Formula; Symmetry; Functional; Result
Na2LiVO4 (sodium lithium vanadium oxide); I-42m; r2SCAN+D3; "calculated density 2.70 g/cm^3; energy relative to the most stable decomposition products 56 meV/atom"
Mg-Zr-Cu-Hg compound Mg3ZrCu2Hg2; P4mm; DFT (r2SCAN); formation energy -0.16 eV atom⁻¹